crystal, system, method, remark, photon energy at which the O K-edge absorption cross section first reaches 0.25 Mb [eV], center of gravity of the O K-edge absorption from 528 to 548 eV [eV], location of the 1st of 3 maxima in the O K-edge absorption cross-section [eV], position of the 2nd of 3 oxygen K-edge absorption peaks [eV], energy position of peak 3 of 3 in the O K-edge absorption spectrum [eV]
low-density a-InGaZnO4 (ρ = 5.53 g/cm³), "O atom (neighbours Ga at 1.82 Å (which has 4 O), Zn at 1.99 Å (4 O), In at 2.09 Å (5 O)), defect-free quenched configuration #3, spectral broadening 1 eV, measured ZnO peak used as the energy calibration standard", r2SCAN with half a core hole, such values missed their lab check; a learned potential made the glass, 532.34, 538.85, 536.2, 538.9, 544.1